{"compound": "trigonal TaVN₂", "space_group": "P321, No. 150", "method": "DFT (PBEsol)", "theoretical band-gap energy [eV]": 0.00}
{"compound": "tetragonal MoNi (110)", "space_group": "P4/mmm, No. 123", "system": "7.4 Å thick film", "method": "DFT (PBEsol)", "theoretical band-gap energy [eV]": 0.00}